First-principles data

* Sc4SnGeN (Cmcm): HSE06 (remark: doubtful: it includes the strain energy of another functional's geometry) enthalpy of mixing ΔH_mix from the I4/mmm end members Sc4Sn2N and Sc4Ge2N 17.47 meV atom⁻¹